Q: What does r²SCAN give for L21 SnHfCo2?
A: The formation energy is -0.40 eV/atom.

Q: What does r²SCAN give for Zr2N2Te (space group Immm)?
A: The bulk modulus is 117 GPa.

Q: What does r²SCAN give for FeOsO4 (iron osmium oxide) (space group C2/m)?
A: The calculated least direct gap is 0.44 eV.

Task: estimate the r²SCAN+rVV10 result for Ca3GeSe2S2 (space group Cc).
Answer: calculated band gap 1.28 eV